At the HSE06 ΔSCF on r2SCAN+rVV10 geometries level, a C atom (in C4H12HfO4; bonded to 3 H and O; C-O 1.45 Å) of reacted Hf(OMe)4 (split into C3H9HfO3 (on O) and CH3O (on Si)) on a-SiO2 with F coverage of 4.1 nm⁻² (surface concentration Γ = 0.69 nm⁻²) (remark: not checked against measurements; one small patch, and a learned potential made the glass; the surface is metastable, as it has a lower form; other products may be lower) shows a C 1s binding energy shift relative to C bonded to 3 H and O in gas-phase Hf(OMe)4 of 0.27 eV.